Computed values

PBE predicts that a slab model of the (001) surface of MnMgGe (ca. 13 Å thick) has a highest spin moment of any atom of 2.098 μ_B.